the fourth intermediate in the aqueous cleavage of the Si-N bond of Si(CH3)(NH2)2-NHSiH3 (a cluster model of SiCN) by H2F3⁻, 3 further explicit waters, etchant at 1 mol/L, associative path; at this point: adduct by ωB97M-V/SMD//B3LYP-D4 -> WBI(Si–N_leaving) 0.46, intrinsic atomic orbital (IAO) charge on the Si center 1.73 e, leaving-nitrogen IAO charge -0.97 e
second transition state in the aqueous cleavage of the Si-N bond of SiF2-NH in the ring SiF2NH(SiH2NH)3 (a cluster model of silicon nitride) by water (helped by H3PO4), 3 further explicit waters, etchant at 1 mol/L, associative path; at this point: H transfer by ωB97M-V/SMD//B3LYP-D4 -> WBI(Si–N_leaving) 0.63, intrinsic atomic orbital (IAO) charge on the Si center 1.88 e, leaving-nitrogen IAO charge -1.11 e
second intermediate of the Si(NHSiH$_3$)$_2$(NH$_2$)–NHSiH$_3$ cluster (modelling silicon nitride) during aqueous cleavage of its Si–N bond by H$_3$PO$_4$ with H$_3$O⁺, 3 further explicit waters, etchant at 1 mol/L, its parts already together, associative path; at this point: adduct by ωB97M-V/SMD//B3LYP-D4 -> WBI(Si–N_leaving) 0.41, intrinsic atomic orbital (IAO) charge on the Si center 1.74 e, leaving-nitrogen IAO charge -0.92 e, WBI(Si–O, new bond) 0.62
the second transition state in the aqueous cleavage of the Si-N bond of Si(NH2)(OH)2-NHSiH3 (a cluster model of silicon nitride) by H2PO4⁻, 3 further explicit waters, etchant at 1 mol/L, associative path; at this point: H transfer by ωB97M-V/SMD//B3LYP-D4 -> WBI(Si–N_leaving) 0.55, intrinsic atomic orbital (IAO) charge on the Si center 1.82 e, leaving-nitrogen IAO charge -1.07 e
second transition structure for hydrolytic Si-N bond cleavage by aqueous H$_3$O⁺ in the SiF$_3$-N(SiH$_3$)$_2$ cluster model of silicon nitride, 4 further explicit waters, etchant at 1 mol/L, associative path; at this point: 2 H transfers by ωB97M-V/SMD//B3LYP-D4 -> WBI(Si–N_leaving) 0.62, intrinsic atomic orbital (IAO) charge on the Si center 1.99 e, leaving-nitrogen IAO charge -1.23 e
the first transition state in the aqueous cleavage of the Si-N bond of Si(OPO(OH)2)(OH)2-NHSiH3 (a cluster model of nitride in phosphoric acid) by HO2⁻ (keeping its O-O bond), 3 further explicit waters, etchant at 1 mol/L, associative path; at this point: Si-O forms and 2 H transfers by ωB97M-V/SMD//B3LYP-D4 -> WBI(Si–N_leaving) 0.47, intrinsic atomic orbital (IAO) charge on the Si center 1.84 e, leaving-nitrogen IAO charge -0.95 e, Wiberg index of the developing Si···O bond 0.40
TS2 for Si–N bond cleavage in SiF$_3$–N(SiH$_3$)$_2$ (silicon nitride cluster model) by HF$_2$⁻ in water, no further explicit waters, etchant at 1 mol/L, associative path; at this point: Si-F forms and H transfer by ωB97M-V/SMD//B3LYP-D4 -> WBI(Si–N_leaving) 0.52, intrinsic atomic orbital (IAO) charge on the Si center 2.01 e, leaving-nitrogen IAO charge -1.19 e, Wiberg index of the developing Si···F bond 0.12
third transition state in the aqueous cleavage of the Si-N bond of Si(NH2)(OH)2-N(SiH3)2 (a cluster model of silicon nitride) by HO2⁻ (keeping its O-O bond), 3 further explicit waters, etchant at 1 mol/L, associative path; at this point: Si-O forms by ωB97M-V/SMD//B3LYP-D4 -> WBI(Si–N_leaving) 0.62, intrinsic atomic orbital (IAO) charge on the Si center 1.78 e, leaving-nitrogen IAO charge -1.33 e, Wiberg index of the developing Si···O bond 0.14